Simulation summary

CH2C_ads → CHC_ads + H_ads on silicon-terminated tetragonal WSi2(112) / harmonic transition-state theory on rev-vdW-DF2 (remark: this method missed its lab check on barriers) / log10 kb (s⁻¹ per site, unit coverages) at 300 °C: 2.1
bond scission of adsorbed CH3CCH2 that gives CH2CCH2* and H* on cobalt (0001) / rev-vdW-DF2 / stretched C-H bond length in the TS geometry (bond breaking): 1.57 Å / ν_imag of the transition state (magnitude, slab frozen): 961 cm⁻¹ / net adsorbate charge at the transition state from Bader analysis: -0.61 e / E_ZPE(TS) − E_ZPE(IS): -0.14 eV
gas-phase dissociation Mo(cod)(CO)3 → Mo(cod)(CO)2 + CO, cod: 1,5-cyclooctadiene / PBE0-D3(BJ)//ωB97X-D3(BJ) (remark: not checked against measurements) / bond dissociation energy at 0 K: 2.06 eV
aqueous conversion of [Zn(C2H4NO2)2(H2O)2] (octahedral, singlet, ligand bound by 2 amine N and 2 carboxyl O) to [Zn(C2H4NO2)2(H2O)] (trigonal bipyramidal, singlet, ligand bound by 2 amine N and 2 carboxyl O), balanced by liquid water; ligand, in any protonation state: glycinate / PBE0-D3(BJ)/SMD//B3LYP-D4 with no outer waters (remark: not checked against measurements) / ΔG°(25 °C): -6.6 kJ mol⁻¹